First-principles data

Within hybrid DFT (HSE06), AgGeTaO5 (C2/c) is found to have a calculated least direct gap of 4.06 eV, a calculated band gap with spin-orbit coupling of 3.89 eV and a calculated least direct gap with spin-orbit coupling of 3.98 eV. orthorhombic potassium barium protactinium oxide (KBa2PaO5) (Immm) was studied in DFT (r2SCAN), where its calculated least direct gap equals 3.44 eV and its calculated band gap with spin-orbit coupling equals 3.01 eV. Within r2SCAN+rVV10, orthorhombic potassium tetrabromomercurate (Pbam) is found to have a calculated least direct gap of 2.46 eV and a calculated band gap with spin-orbit coupling of 2.19 eV. Within hybrid DFT (HSE06), CoV5(PO4)6 (P1) is found to have a calculated least direct gap of 0.70 eV. tetragonal copper scandium telluride (CuScTe2) (P-421m) was studied in hybrid DFT (HSE06), where its calculated least direct gap equals 0.99 eV, its calculated band gap with spin-orbit coupling equals 0.69 eV and its calculated least direct gap with spin-orbit coupling equals 0.73 eV. monoclinic lithium rhodium chloride (Li2RhCl6) (P21/c) was studied in hybrid DFT (HSE06), where its calculated least direct gap equals 1.49 eV. Within hybrid DFT (HSE06), InF3 (R-3c) is found to have a calculated least direct gap of 6.47 eV and a calculated band gap with spin-orbit coupling of 6.46 eV. In experiments on InF3 (R-3c), the band gap is 8.2 eV. rhombohedral calcium iridium fluoride (CaIrF6) (R-3) was studied in hybrid DFT (HSE06), where its calculated least direct gap equals 2.20 eV. triclinic KSbSe2 (P-1) was studied in hybrid DFT (HSE06), where its calculated least direct gap equals 2.13 eV, its calculated band gap with spin-orbit coupling equals 2.04 eV and its calculated least direct gap with spin-orbit coupling equals 2.08 eV. Within hybrid DFT (HSE06), rhombohedral BSeF (R3m) is found to have a calculated least direct gap of 5.10 eV, a calculated band gap with spin-orbit coupling of 3.92 eV and a calculated least direct gap with spin-orbit coupling of 4.97 eV. orthorhombic protactinium ruthenium vanadium oxide (PaRuV2O8) (Cmmm) was studied in hybrid DFT (HSE06), where its calculated least direct gap equals 1.60 eV. BaSiP2 (I-42d) was studied in hybrid DFT (HSE06), where its calculated least direct gap equals 1.41 eV and its calculated band gap with spin-orbit coupling equals 1.41 eV. rhombohedral lutetium bismuth oxide (LuBiO3) (R-3) was studied in hybrid DFT (HSE06), where its calculated least direct gap equals 3.70 eV, its calculated band gap with spin-orbit coupling equals 3.45 eV and its calculated least direct gap with spin-orbit coupling equals 3.45 eV. tetragonal radium mercury fluoride (RaHg2F8) (I422) was studied in hybrid DFT (HSE06), where its calculated least direct gap equals 2.37 eV and its calculated band gap with spin-orbit coupling equals 2.23 eV. Within hybrid DFT (HSE06), rhombohedral CsSbO3 (R-3) is found to have a calculated least direct gap of 4.59 eV, a calculated band gap with spin-orbit coupling of 4.39 eV and a calculated least direct gap with spin-orbit coupling of 4.56 eV. Within hybrid DFT (HSE06), MnGa2Br6Cl2 (C2/m) is found to have a calculated least direct gap of 4.11 eV. Within hybrid DFT (HSE06), LuY15O24 (C2) is found to have a calculated least direct gap of 5.66 eV, a calculated band gap with spin-orbit coupling of 5.61 eV and a calculated least direct gap with spin-orbit coupling of 5.64 eV. monoclinic ScSbSe3 (P21/m) was studied in hybrid DFT (HSE06), where its calculated least direct gap equals 1.48 eV, its calculated band gap with spin-orbit coupling equals 1.08 eV and its calculated least direct gap with spin-orbit coupling equals 1.44 eV. Within r2SCAN+U+rVV10, tetragonal manganese indium chloride (MnIn3Cl5) (I4/mcm) is found to have a calculated least direct gap of 2.09 eV. Within hybrid DFT (HSE06), rhombohedral copper cadmium phosphide (Cu2Cd3P10) (R3m) is found to have a calculated least direct gap of 1.66 eV and a calculated band gap with spin-orbit coupling of 1.47 eV. Within hybrid DFT (HSE06), monoclinic HgGeI4 (C2/m) is found to have a calculated least direct gap of 2.23 eV, a calculated band gap with spin-orbit coupling of 1.53 eV and a calculated least direct gap with spin-orbit coupling of 2.06 eV. trigonal cesium nickel iridium oxide (Cs2NiIrO6) (P-3m1) was studied in r2SCAN+U, where its calculated least direct gap equals 1.03 eV and its calculated band gap with spin-orbit coupling equals 0.75 eV. Within GW (G0W0 from r2SCAN), RbAuO2 (Cmcm) is found to have a calculated least direct gap of 4.56 eV, a quasiparticle weight at valence top of 0.75, a quasiparticle weight at conduction bottom of 0.78, a calculated band gap with spin-orbit coupling of 4.12 eV and a calculated least direct gap with spin-orbit coupling of 4.58 eV. Gd2S3-type yttrium oxide was studied in hybrid DFT (HSE06), where its calculated least direct gap equals 4.28 eV and its calculated band gap with spin-orbit coupling equals 4.27 eV. Experimentally, Y2O3 (Ia-3) has a band gap of 5.6 eV (approximate) and a band gap of 5.6 eV (approximate value). CaZnSnF6 (P312) was studied in hybrid DFT (HSE06), where its calculated least direct gap equals 5.14 eV, its calculated band gap with spin-orbit coupling equals 4.84 eV and its calculated least direct gap with spin-orbit coupling equals 5.11 eV. trigonal Mo2TeS3 (P3m1) was studied in hybrid DFT (HSE06), where its calculated least direct gap equals 1.14 eV, its calculated band gap with spin-orbit coupling equals 0.56 eV and its calculated least direct gap with spin-orbit coupling equals 1.00 eV. trigonal cesium thallium hafnium bromide (CsTlHfBr6) (P-31c) was studied in r2SCAN+rVV10, where its calculated least direct gap equals 3.65 eV and its calculated band gap with spin-orbit coupling equals 3.40 eV. Within hybrid DFT (HSE06), monoclinic C14H15NOS (Pc) is found to have a calculated least direct gap of 4.49 eV and a calculated band gap with spin-orbit coupling of 4.49 eV. Within hybrid DFT (HSE06), U3O8 (Cmcm) is found to have a calculated least direct gap of 2.97 eV. monoclinic KPHSe3 (C2/m) was studied in r2SCAN+rVV10, where its calculated least direct gap equals 1.36 eV. Li5VO(PO4)2 (Ibam) was studied in hybrid DFT (HSE06), where its calculated least direct gap equals 3.07 eV. orthorhombic potassium thallium copper bromide (KTlCu2Br4) (I222) was studied in hybrid DFT (HSE06), where its calculated least direct gap equals 3.87 eV, its calculated band gap with spin-orbit coupling equals 3.17 eV and its calculated least direct gap with spin-orbit coupling equals 3.17 eV.